Simulation summary

delta-WN (P$\bar{6}$m2, #187) / r2SCAN (remark: doubtful: it includes the strain energy of another functional's geometry) / heat of formation -0.19 eV atom⁻¹ [measured: formation enthalpy = -24.5 kJ/mol (δ, WC-type, 298 K)]
Sc2InN3 (P-3m1) / rev-vdW-DF2 (remark: doubtful: it includes the strain energy of another functional's geometry) / heat of formation -1.33 eV atom⁻¹
MgSnAs2 (R3m) / revPBE (remark: doubtful: it includes the strain energy of another functional's geometry) / heat of formation -0.24 eV atom⁻¹
ordered Ba$_{0.5}$Sr$_{1.5}$InTaO$_6$ (I4mm, #107) / PBE / heat of formation -2.60 eV atom⁻¹